compound & symmetry & method & DOS near E$_F$ (about ±0.4 eV) [states/eV per atom] \\
\hline
ScZr$_9$In$_2$ & P4/mmm & HISS & 0.808 \\